Computed values

Compound & Symmetry & Case & Theory & Result & observed \\
\hline
Mg2CrAu & P21/m & - & DFT-r2SCAN & density 7.00 g/cm³; energy above competing phases 57 meV/atom; cohesive energy 2.91 eV/atom; states at Fermi level 0.34 per eV per atom & - \\
FeNi$_2$F$_7$ & C222$_1$ & - & r²SCAN+U & density 4.48 g/cm³; energy above competing phases 25 meV/atom & - \\
Co$_3$CuO$_5$ & P3m1 & - & r²SCAN+U & density 5.77 g/cm³; energy above competing phases 241 meV/atom; states at Fermi level 0.23 per eV per atom & - \\
HfInAg$_3$O$_5$ & P31m & - & DFT-r2SCAN & density 7.76 g/cm³; energy above competing phases 19 meV/atom; cohesive energy 4.82 eV/atom & - \\
NbGe$_5$ & P4/mmm & - & DFT-r2SCAN & density 6.66 g/cm³; energy above competing phases 353 meV/atom; cohesive energy 4.12 eV/atom; states at Fermi level 0.42 per eV per atom & - \\
Li$_5$B$_7$H$_{26}$ & P2$_1$/c & - & DFT-r2SCAN & density 0.72 g/cm³; energy above competing phases 29 meV/atom; cohesive energy 3.24 eV/atom & - \\
Ga$_2$Ni$_3$Ge & C2/m & - & DFT-r2SCAN & density 8.02 g/cm³; energy above competing phases 14 meV/atom; cohesive energy 4.26 eV/atom; states at Fermi level 0.41 per eV per atom & - \\
GaYO$_2$ & P31m & - & DFT-r2SCAN & density 5.38 g/cm³; energy above competing phases 122 meV/atom; cohesive energy 5.91 eV/atom; states at Fermi level 0.08 per eV per atom & - \\
CuW & P$\bar{1}$ & - & DFT-r2SCAN & density 14.79 g/cm³; energy above competing phases 65 meV/atom; cohesive energy 5.87 eV/atom; states at Fermi level 0.35 per eV per atom & - \\
Ru$_3$Tc & Pmma & - & DFT-r2SCAN & density 12.20 g/cm³; energy above competing phases 27 meV/atom; cohesive energy 6.33 eV/atom; states at Fermi level 0.78 per eV per atom & - \\
BaSn2O5 & R-3m & - & DFT-r2SCAN & density 6.96 g/cm³; energy above competing phases 81 meV/atom; cohesive energy 5.00 eV/atom & - \\
MnCrAsF & R$\bar{3}$m & - & r²SCAN+rVV10 & density 5.34 g/cm³; energy above competing phases 222 meV/atom; cohesive energy 3.88 eV/atom; states at Fermi level 0.54 per eV per atom & - \\
Fe$_7$MnBi$_4$BaK$_3$O$_{20}$ & Pmm2 & - & DFT-r2SCAN & density 6.56 g/cm³; energy above competing phases 36 meV/atom; cohesive energy 4.66 eV/atom & - \\
Ga$_4$In$_5$Cs$_3$ & I$\bar{4}$m2 & - & r²SCAN+rVV10 & density 5.68 g/cm³; energy above competing phases -1 meV/atom; cohesive energy 2.57 eV/atom & - \\
SbSe3 & C2 & - & r²SCAN+rVV10 & density 5.75 g/cm³; energy above competing phases 95 meV/atom; cohesive energy 2.81 eV/atom; states at Fermi level 0.00 per eV per atom & - \\
FeZrO$_4$ & Pc & - & r²SCAN+U & density 5.30 g/cm³; energy above competing phases 378 meV/atom & - \\
Cu$_3$AgS$_8$ & R$\bar{3}$ & - & r²SCAN+rVV10 & density 4.59 g/cm³; energy above competing phases 14 meV/atom; cohesive energy 3.52 eV/atom; states at Fermi level 0.49 per eV per atom & - \\
IrCu$_2$O$_5$ & C2/c & - & DFT-r2SCAN & density 8.39 g/cm³; energy above competing phases 56 meV/atom; cohesive energy 4.35 eV/atom; states at Fermi level 0.44 per eV per atom & - \\
Ga2Ge3Bi5 & P1 & - & r²SCAN+rVV10 & density 7.47 g/cm³; energy above competing phases 69 meV/atom; cohesive energy 3.03 eV/atom; states at Fermi level 0.12 per eV per atom & - \\
Ga5Hf11O22 & Pc & no spin & DFT-r2SCAN & density 9.28 g/cm³; cohesive energy 7.09 eV/atom; states at Fermi level 0.041 per eV per atom & - \\
CrSiTeO$_7$ & P1 & - & r²SCAN+rVV10 & density 4.37 g/cm³; energy above competing phases 50 meV/atom; cohesive energy 5.05 eV/atom & - \\
Ti$_3$Cu$_2$TlRb$_3$Se$_8$ & R$\bar{3}$m & - & DFT-r2SCAN & density 5.45 g/cm³; energy above competing phases 133 meV/atom; cohesive energy 3.78 eV/atom; states at Fermi level 0.28 per eV per atom & - \\
defect chalcopyrite In$_2$ZnTe$_4$ & - & - & r²SCAN+rVV10 & density 5.72 g/cm³; energy above competing phases -17 meV/atom; cohesive energy 2.90 eV/atom & density 5.82 g/cm³ (direct experimental density, not x-ray) \\
Au5Ge2As3 & P21 & - & r²SCAN+rVV10 & density 10.94 g/cm³; energy above competing phases 48 meV/atom; cohesive energy 3.66 eV/atom; states at Fermi level 0.11 per eV per atom & - \\
MnMoN2 & R3m & - & DFT-r2SCAN & density 7.42 g/cm³; energy above competing phases -53 meV/atom; cohesive energy 5.25 eV/atom & - \\
Fe$_7$As$_{17}$ & C2/m & - & DFT-r2SCAN & density 7.08 g/cm³; energy above competing phases 58 meV/atom; cohesive energy 3.45 eV/atom; states at Fermi level 0.34 per eV per atom & - \\
In$_2$Pt$_2$Te$_5$ & P$\bar{3}$ & - & r²SCAN+rVV10 & density 7.67 g/cm³; energy above competing phases 36 meV/atom; cohesive energy 3.76 eV/atom; states at Fermi level 0.17 per eV per atom & - \\
Au$_2$SbI & Pmmn & - & r²SCAN+rVV10 & density 9.16 g/cm³; energy above competing phases 164 meV/atom; cohesive energy 2.94 eV/atom; states at Fermi level 0.26 per eV per atom & - \\
WS$_4$ & P$\bar{1}$ & - & r²SCAN+rVV10 & density 4.71 g/cm³; energy above competing phases 10 meV/atom; cohesive energy 4.68 eV/atom & - \\
Fe$_3$Li$_2$Si$_3$ & P4/nmm & - & DFT-r2SCAN & density 3.99 g/cm³; energy above competing phases 148 meV/atom; cohesive energy 4.02 eV/atom; states at Fermi level 0.37 per eV per atom & - \\
BeMgSe$_2$ & P2/m & - & r²SCAN+rVV10 & density 4.15 g/cm³; energy above competing phases 162 meV/atom; cohesive energy 3.82 eV/atom & - \\
CaAg4MgO4 & C2221 & - & DFT-r2SCAN & density 5.91 g/cm³; energy above competing phases 44 meV/atom; cohesive energy 3.96 eV/atom & - \\